Calculated properties

With G0W0@ωB97X-D3(BJ)//ωB97X-D3(BJ), we obtain for gaseous InCl2(dmae) (name: dichloro(2-dimethylaminoethoxo)indium) (remark: not checked against measurements) a vertical ionization energy from occupied level 20 (counted from the HOMO, degenerate levels as one) of 23.6 eV, a vertical ionization energy from occupied level 21 (counted from the HOMO, degenerate levels as one) of 24.2 eV, a vertical ionization energy from occupied level 22 (counted from the HOMO, degenerate levels as one) of 24.3 eV, a vertical ionization energy from occupied level 23 (counted from the HOMO, degenerate levels as one) of 24.8 eV, a vertical ionization energy from occupied level 24 (counted from the HOMO, degenerate levels as one) of 25.1 eV and a vertical ionization energy from occupied level 25 (counted from the HOMO, degenerate levels as one) of 25.3 eV.